At the HSE06 level, Cs2AgAuCl6 (space group P21) shows a computed minimum direct energy gap of 1.40 eV.

At the r2SCAN+rVV10 level, spinel HgAl2Se4 shows a compression modulus of 74 GPa. Experimentally, HgAl2Se4 (defect chalcopyrite, I-4) has a bulk modulus of 66 GPa.

According to r2SCAN+rVV10, Na2CdSe2 (space group P2/m) has a computed electronic band gap of 1.53 eV.

At the HSE06+D3 level, Sr2Cd3I10 (space group R-3m) shows a volume of 37.2 Å3/atom.

At the r2SCAN+rVV10 level, CaMnNH (space group R-3m) shows an E_form of -0.72 eV per atom.

According to r2SCAN, Ni3ZnGa2 (space group P-3m1) has a compression modulus of 174 GPa.

According to r2SCAN, Ca(BH4)2 (space group P42/m) has a volume of 8.9 Å3/atom.

According to r2SCAN+U fit to orders, monoclinic double perovskite Lu2NiMnO6 (transition: Curie) has a Weiss temperature θ from a fit to spin-configuration energies of 115 K, a spin-wave bandwidth from exchange constants fitted to magnetic orderings of 58 meV and a magnon stiffness by total-energy mapping analysis of 50 meV Å².

According to r2SCAN+rVV10, α-Pb2BiVO6 has a density of 7.99 g cm⁻³, an energy above the lowest-energy combination of other phases of -1 meV per atom and a cohesive energy of 4.92 eV per atom.

According to r2SCAN, Pb2Nb3O9 (space group P4/mmm) has a total magnetic moment per atom of 0.00 μ_B/atom.

At the r2SCAN+rVV10 level, KNi2P2 (space group C2/m) (nonmagnetic calculation) shows a density of 3.92 g cm⁻³, a cohesive energy of 4.15 eV per atom and an electronic density of states at the Fermi level N(EF) of 0.278 per eV per atom.

At the PBE level, Cs12Ag2S5 (space group Imm2) shows a total magnetic moment per atom of 0.00 μ_B/atom.